Simulation summary

[RPBE ΔSCF on r²SCAN+rVV10 geometries] bare Ir(111), surface Ir atom (bonded to 9 Ir, and to O of the adsorbate; 0.1 Å above the adsorbate-free surface's top heavy atom) beside the adsorbed product of the step MoO2Cl* → MoO2* + Cl* (earlier: MoO2Cl2 dissociates at its bond to Cl), coverage 0.98 per nm² (remark: its lab check passed, but had no case like this; the product may have lower forms): Ir 4f7/2 XPS peak position on a Fermi-referenced binding-energy scale calibrated with one measured line = 60.71 eV, Ir 4f7/2 relative binding energy (substrate line set to zero) = -0.09 eV